[HSE06] h-BN (P63/mmc), N on B's site next to O on N's site, at the measured lattice, charge 0, spin 1/2, about Cs symmetry, nucleus: B with 3 N at 1.44 to 1.45 Å, 3.12 Å from the atom with the most spin, mean of 2 alike (remark: in a test radical the isotropic part was over 25% off the all-electron value): boron-11 hyperfine tensor eigenvalue closest to zero = -0.72 MHz, intermediate-magnitude principal value of the ¹¹B hyperfine tensor = -0.84 MHz, boron-11 HFC principal value (largest in magnitude) = 1.33 MHz, core-polarization contribution to the ¹¹B isotropic hyperfine coupling constant = 0.02 MHz